DFT results

Crystal, Space group, Case, Method, Remark, γ_surf [J/m²]
cadmium telluride(110) slab, -, 9.4 Å film, PBEsol+D3(BJ), doubtful: it includes the strain energy of another functional's geometry, 0.48
molybdenum mononitride(10-10) slab, P63/mmc, 5.0 Å film, GGA-PBE, -, 1.81
corundum-type indium oxide(0001) slab, R-3c, 9.7 Å film, PET-MAD-S 1.6 (machine-learned potential), -, 1.39
PdAu3(100) slab, I4/mmm, 8.1 Å film, GGA-PBEsol, -, 1.40